Calculated properties

[r2SCAN] 4H-SiC, nitrogen–nitrogen complex (N_{i}–N_{i}), 4H polytype, charge 0, C1 symmetry, local vibrational mode: the highest of 5 found about its light atoms, shared by the defect's N and N: harmonic wavenumber ν̃ = 1339 cm-1, harmonic LVM frequency (defect nitrogen pair as ¹⁵N¹⁵N instead of ¹⁴N¹⁴N) = 1304 cm-1, wavenumber ν̃ in the harmonic approximation (C-13 rather than C-12 at a site 1.43 Å away from the defect's N) = 1334 cm-1
[PBEsol ΔSCF on r²SCAN+rVV10 geometries] Ru(0001), with a quarter layer of O in hcp hollows (2×2), O atom (bonded to C) of intact adsorbed CO2, coverage 0.99 per nm²: O 1s core-electron binding energy (CEBE) from EF on a scale anchored to one measured line = 533.95 eV
[r²SCAN on r²SCAN+rVV10 geometries] organosilicate glass (SiCOH) with CH3/Si = 1/3 (Si30C10O55H30 model), one H2O molecule, at one cell's bottleneck, in a ring of 13 Si and 13 O atoms, centred 1.35 Å from the nearest atom of the undisturbed glass, closest contact H to O 1.80 Å (remark: not checked against measurements; the glass is a bond-switching model; one of the path's saddles is unconfirmed, so the barrier may be too low; a lower path may be missing): bottleneck energy of the easiest permeation path through the glass, relative to the permeant in vacuum = 0.15 eV, Ea for diffusion (highest transition state on the easiest route through the glass vs. the most stable site) = 0.49 eV
[rev-vdW-DF2] surface reaction chain-C6(ads) → CCCCC(ads) + C(ads) on the Si-terminated (10-12) surface of NbSi2, chain-C6: a chain of bare carbon atoms (remark: the surface itself rearranges): breaking C–C bond length in the transition state = 1.93 Å, modulus of the imaginary harmonic frequency of the transition structure on a rigid slab = 418 cm-1, total net Bader charge of the adsorbed species in the TS geometry = -5.50 e, ZPE correction to Ea,fwd = -0.09 eV
[ωB97M-V//ωB97X-D3(BJ)] gas-phase reaction Si(CH3)3(OCH3) + SiH3OH → Si(CH3)3(OSiH3) + CH3OH, second reactant: a molecular model of a lone silanol, in its smallest model; surface modeled: silica: Eckart tunnelling correction κ for the highest-energy TS at 100 °C = 1.1, Eckart tunnelling correction κ for the highest-energy TS at 200 °C = 1, Eckart tunnelling correction κ for the highest-energy TS at 300 °C = 1, Eckart tunnelling correction κ for the highest-energy TS at 400 °C = 1
[one-shot HSE06 on r²SCAN+rVV10 orbitals and geometries] unsupported (111) nanosheet comprising 5 cationic layers of c-ZrO2 (Fm-3m), in-plane lattice relaxed, with areas as cut, bare, held to its symmetry (remark: this method missed its lab check; keeps its phase only while its symmetry is held; the k-mesh can miss a band edge): bulk-referenced ionization potential (average of the two surfaces) = 7.95 eV
[r²SCAN+rVV10//rev-vdW-DF2] CH3N(C)CH3/Rh(111) (remark: the same calculation in rev-vdW-DF2 missed its lab check; the slab's lower magnetic state isn't used): formation energy w.r.t. CH4(g) + NH3(g) + H2(g) = 2.20 eV
[HSE06 on r²SCAN+rVV10 geometries] tetragonal (P42/nmc) HfO2 doped with 6.25 at.% Ce (cation basis), clamped to the polar phase's (111) plane at -2% biaxial strain, in its own lowest orientation, one quasi-random Hf30Ce2O64 cell (remark: not checked against measurements; the tetragonal cell is distorted, and is tetragonal only on average): ΔE_HOMO relative to the polar Pca2_1 film, aligned at the anions = -0.13 eV, conduction band edge relative to that of the polar Pca21 film, with levels aligned at the anions = -0.25 eV
[r²SCAN+rVV10//rev-vdW-DF2] reaction cyclo[C(CH2CH3)CH2CH2CHCH]* → EtCpH* + H* on Ir(211), EtCpH: 1-ethylcyclopentadiene (remark: not checked against measurements): reaction energy with each species adsorbed separately = -0.91 eV
[harmonic transition-state theory on RPBE//rev-vdW-DF2] MoOCl4* → MoOCl3* + Cl* on Mo(321) precovered with 10.8 H/nm², 1.11 nm² cell (remark: it may split as it lands; may be too fast, as any rise to the separated fragments isn't counted): log10(kf/s⁻¹) at 200 °C = 13.0, log10(kf/s⁻¹) at 300 °C = 13.1, log10(kf/s⁻¹) at 400 °C = 13.1
[optB88-vdW//rev-vdW-DF2] the reaction Al(acac)I* → AlI* + acac* on Al/Co-terminated CoAl(110), acac: acetylacetonate (remark: the same calculation in rev-vdW-DF2 missed its lab check; a pose with a barely broken bond is lower; the saddle has no imaginary mode on a rigid slab; DFT didn't follow the whole path): energy barrier for the surface reaction from the adsorbed initial state = 1.06 eV
[r²SCAN on r²SCAN+rVV10 geometries] clean α-Al2O3(0001), surface O atom (bonded to 2 Al, and to B of the adsorbate; 0.4 Å above the adsorbate-free surface's top heavy atom) beside intact adsorbed BCl3, coverage 0.73 per nm² (remark: at best metastable, as a reacted form is lower; a bond of the surface opens): ground-state Bader charge of O = -1.65 e, net Bader charge of the core-ionized oxygen atom, core-hole charge included = -0.96 e
[ωB97M-V//ωB97X-D3(BJ)] gas-phase dissociative ionization e⁻ + TiCl3(OiPr) → TiCl3 + OiPr⁺ (rearranged) + 2 e⁻ (remark: not checked against measurements): 0 K thermochemical limit for the reaction = 9.51 eV
[r²SCAN with HSE06 band edges] GeSi3 [P-4m2, No. 115], tantalum-for-silicon substitution (TaSi), an ordered alloy, on the 2g site with 2 Si + 2 Ge neighbours at a mean 2.38 Å (remark: this method missed its lab check): q_max (stable charge states) = 1 e, minimum stable charge q_min = -1 e
[r²SCAN+rVV10] dimethylaluminium chloride adsorbed on adsorbate-free W(110), coverage 0.88 per nm², intact (remark: at best metastable, as a reacted form is lower in r2SCAN+rVV10): adsorption-induced deformation energy of the surface = 0.20 eV, energy cost of distorting the adsorbate from its free geometry to its adsorbed geometry = 1.35 eV, interaction energy (E_int) of the distorted fragments, adsorbate and surface = -3.91 eV, dispersion component of the adsorption energy from the nonlocal correlation functional = -0.53 eV
[B2GP-PLYP-D3(BJ)//ωB97X-D3(BJ)] reaction FeCl(CO)2(g) + e⁻ → FeCl(CO)⁻(g) + CO⁺(g) + e⁻ (remark: not checked against measurements; a ground state's spin is unsure; spin-contaminated): 0 K thermochemical limit for the reaction = 13.48 eV